First-principles data

- orthorhombic As1 Ti2 (Pnma, No. 62), arsenic-site gallium, 1 in every 8 substituted: PET-MAD-S 1.6 (machine-learned potential) substitutional energy 1.65 eV
- B2PAs (I-42d), (110) surface, 6.6 Å film: HISS calculated band-gap energy 1.75 eV
- monoclinic Ag1 Au4 Ni4 Pd1 Sr2 (C2, No. 5): MACE-MPA-0 (machine-learned potential) mean atomic volume 18.8 A^3/atom
- monoclinic As2 Rh2 Sr1 (P2_1/c, No. 14), (001) surface, 16.7-Å-thick slab: N12 density of states within about 0.2 eV of the Fermi energy 0.402 states/eV per atom
- monoclinic S2 Se1 Si1 Y4 (P2/m, No. 10), yttrium-site lutetium (next to 3 S, 1 Se and 2 Si), 1 in every 16 substituted: HSE06 density of states within about 0.4 eV of the Fermi energy 0.274 states/eV per atom
- orthorhombic Ba1 Bi1 Cd1 P1 Sr1 (Cmc2_1, No. 36), (100) surface, 4.6-Å-thick slab: HSE06 calculated band-gap energy 0.73 eV
- tetragonal Bi1 Co1 La2 Zn1 (P4/mmm, No. 123), zinc-site gold, 1 in every 6 substituted: optB88-vdW (remark: doubtful: it includes the strain energy of another functional's geometry) substitutional energy 0.27 eV
- orthorhombic Ni1 P1 Ta1 (Pnma, No. 62), (100) surface, 12.1-Å-thick slab: HSE06 density of states within about 0.2 eV of the Fermi energy 0.390 states/eV per atom